DFT results

Formula; System; Method; Remark; ΔE_seg (bulk Ru substitutional reference, negative = exothermic segregation) [eV]
Pd at the (21-31) twin boundary in hcp Ru; substituting for Ru 1.6 Å from the boundary plane, one solute atom per 0.93 nm²; r²SCAN; this method missed its lab check; -0.44